Ru at the Σ11 (113)[1-10] symmetric tilt grain boundary in fcc Cu, one solute atom per 0.85 nm² by r2SCAN meta-GGA (remark: only its sign was checked against measurements) => Rice-Wang strengthening energy per solute atom (positive = strengthening, negative = embrittling), solute in its most stable site on either fracture surface 0.03 eV, solute-induced change in work of separation, with the solute at its most stable site on either fracture surface 0.01 J/m²
B at the Σ13 (431) symmetric tilt grain boundary about [-111] in bcc Mo, one solute per 1.01 nm² of boundary area by r2SCAN meta-GGA (remark: only its sign was checked against measurements) => Rice-Wang strengthening energy per solute atom (positive = strengthening, negative = embrittling), solute in its most stable site on either fracture surface 0.32 eV, solute-induced change in work of separation, with the solute at its most stable site on either fracture surface 0.05 J/m²